[r²SCAN+rVV10] a single Os adatom on Ir(100): ΔEex (exchange with a surface atom) = -0.206 eV